Computed values

[r2SCAN molecular dynamics] Si(110), with one H on each top Si atom, then modified (added HCl: 1.6 per nm²), recoil ejection of H from the surface, kick along the outward normal to the H atom, which has 1 H-Si bond to the surface and lies 1.12 Å below the highest atom, 1.25 nm² cell at 0 K, one trajectory after a recoil of 4.086 eV: restoring force on H at 1.95 fs = 1.27 eV/Å, restoring force on H at 4.07 fs = 2.65 eV/Å, restoring force on H at 6.24 fs = 2.90 eV/Å, restoring force on H at 10.89 fs = 0.91 eV/Å, restoring force on H at 17.52 fs = 0.22 eV/Å, restoring force on H at 27.1 fs = 0.04 eV/Å